Cd2SeTe (C222, no. 21), C222 order
functional: PBEsol
energy of formation: -0.46 eV/atom

RbCoAs3O9 (P1, no. 1)
functional: PBE+U
net moment: 0.21 μB/atom

2H delafossite CuInO2
functional: PET-OMAD-S+D3(BJ) (machine-learned potential)
lowest optical phonon at the zone centre (negative if imaginary): 29.22 cm⁻¹

Cu2Cr2PAs (P4mm, no. 99)
functional: PBEsol
density of states within about 0.2 eV of the Fermi level: 0.485 states/eV per atom
spin polarisation near the Fermi level: -0.61 %
largest spin moment on one atom: 2.474 μB